DFT results

| crystal | case | functional | remark | result |
|---|---|---|---|---|
| freestanding (101)-oriented tetragonal HfO2 (P42/nmc) thin film with a thickness of 6 cation layers | indexed on a 3.6 × 3.6 × 5.2 Å cell, 1×2 cell, bare, doped with 1 Si for Hf per 89 Å² cell, dopants in the middle layers | r²SCAN+rVV10 | not checked against measurements | mean effective coordination number of Si 4.0; mean bond length of Si 1.683 Å; mean Bader charge of Si 3.20 e; mean change in the bond vectors far from the dopants 0.13 Å |
| the bcc W(110) / 11 atomic planes of N-terminated rock-salt TiN(111) / bcc W(110) junction | listed from the bottom up, matched at 10:9:10 surface cells, strained by up to 1.3%, close-packed rows parallel | r²SCAN + Landauer transport | this method missed its lab check on sharp joins of pure metals; an idealized interface | specific resistance 2.28 fΩ m²; mean electron reflection probability 65.0 %; Landauer conductance per area 0.2847 ×10¹⁵ S/m² |